Compound & Symmetry & Functional & Remark & Hole mass (harmonic mean over directions) [m_e] \\
\hline
Pb4GeTe5 & #79 & GLLB-SC & doubtful & 0.224 \\
BaSr2Mg3O6 & #5 & HLE16 & - & 3.608 \\